Simulation summary

compound & case & method & remark & molecular adsorption energy (negative if bound) [eV] \\
\hline
amorphous SiO2 with 4.1 OH per nm² & bis(ethylcyclopentadienyl)ruthenium adsorbed on a full inhibitor layer of pivalic acid (bound by tBuCOOH + OH* → C5H9O2* + H2O; 2.8 per nm²), less one molecule per cell,, 1.45 nm² cell & ωB97M-V//r2SCAN+rVV10 & not checked against measurements; one patch of a glass that a learned potential made; the slab has a lower form & -1.08 \\
bare Mo(110) surface & MoCl5 adsorbed on a full inhibitor layer of diethyl disulfide (bound by Et2S2 → 2 C2H5S*; 2.6 per nm²), less one molecule per cell,, 1.54 nm² cell & optB88-vdW//r2SCAN+rVV10 & not checked against measurements; the inhibitors move aside, over an unknown barrier & -6.11 \\
bare TiN(100) surface & tricarbonyl(trimethylenemethane)ruthenium adsorbed on a full inhibitor layer of benzotriazole (bound by benzotriazole → C6H4N3* + ½ H2; 5.0 per nm²), less one molecule per cell,, 1.78 nm² cell & rev-vdW-DF2//r2SCAN+rVV10 & not checked against measurements & -0.37 \\
bare W(110) surface & MoO2Cl2 adsorbed on a full inhibitor layer of bis(dimethylamino)dimethylsilane (bound by SiMe2(NMe2)2 → SiC4H12N* + C2H6N*; 1.3 per nm²), 1.48 nm² cell & rev-vdW-DF2//r2SCAN+rVV10 & not checked against measurements & -2.92 \\
bare Cu(111) & HfCl4 adsorbed on a full inhibitor layer of benzenethiol (bound by PhSH → C6H5S* + ½ H2; 5.4 per nm²), 1.48 nm² cell & r2SCAN+rVV10 & not checked against measurements & -0.34 \\
amorphous Si3N4 with 4.3 NH2 and 4.3 NH per nm² & (2,4-dimethylpentadienyl)(ethylcyclopentadienyl)ruthenium adsorbed on a full inhibitor layer of acetylacetone (enol) (bound by Hacac + NH2* → C5H7O2* + NH3; 3.4 per nm²), less one molecule per cell,, 1.16 nm² cell & rev-vdW-DF2//r2SCAN+rVV10 & not checked against measurements; crowded by its periodic images; one patch of a glass that a learned potential made; the slab has a lower form & -0.79 \\
bare Ru(0001) & RuO4 adsorbed on a full inhibitor layer of benzaldehyde (bound by benzaldehyde → C7H5O* + ½ H2; 2.5 per nm²), less one molecule per cell,, 1.57 nm² cell & rev-vdW-DF2//r2SCAN+rVV10 & not checked against measurements; the adsorbed precursor has a lower state, perhaps behind a barrier & -3.82 \\
amorphous Al2O3 with 7.2 OH per nm² & MoO2Cl2 adsorbed on a full inhibitor layer of methanethiol (bound by MeSH + OH* → CH3S* + H2O; 4.5 per nm²), 1.11 nm² cell & rev-vdW-DF2//r2SCAN+rVV10 & not checked against measurements; includes a rearrangement of the surface; one patch of a glass that a learned potential made; the slab has a lower form & -0.98 \\
a-Si2N2O (NH2: 1.7 nm⁻², OH: 3.4 nm⁻², NH: 3.4 nm⁻²) & tricarbonyl(trimethylenemethane)ruthenium adsorbed on a full inhibitor layer of (dimethylamino)trimethylsilane (bound by SiMe3(NMe2) + H* → SiC3H9* + C2H7N; 2.5 per nm²), less one molecule per cell,, 1.18 nm² cell & ωB97M-V//r2SCAN+rVV10 & not checked against measurements; one patch of a glass that a learned potential made; the slab has a lower form & -0.69 \\